First-principles data

Task: estimate the HISS result for an O vacancy with added S near the interface of amorphous Al2O3 on amorphous InGaZnO4 (0.6 Å into the amorphous Al2O3 from interface 1) (remark: one site in one model; a metastable level in HSE06; includes a wider rearrangement of the stack; the same calculation in HSE06 missed its lab check).
Answer: thermodynamic charge-state transition energy (+2/+1) measured from the valence band top of amorphous InGaZnO4 3.20 eV and thermodynamic charge-state transition energy (+1/0) measured from the valence band top of amorphous InGaZnO4 2.09 eV

Task: estimate the TASK result for an O vacancy with added S near the interface of amorphous HfO2 on amorphous InGaZnO4 (0.8 Å into the amorphous InGaZnO4 from interface 1) (remark: one site in one model; the glass itself may hold the carrier; the passivant doesn't stay bonded at the defect; includes a wider rearrangement of the stack; the same calculation in HSE06 missed its lab check).
Answer: thermodynamic charge-state transition energy (+4/+2) measured from the valence band top of amorphous InGaZnO4 1.61 eV

Q: What does TASK give for Al on Ga's site with added F near the interface of amorphous SiO2 on amorphous InGaZnO4 (model 2) (6.4 Å into the amorphous InGaZnO4 from interface 1) (remark: one site in one model; a metastable level in HSE06; the glass itself may hold the carrier; includes a wider rearrangement of the stack; its depth differs with its charge; the same calculation in HSE06 missed its lab check)?
A: The thermodynamic charge-state transition energy (+2/+1) measured from the valence band top of amorphous InGaZnO4 is 0.37 eV.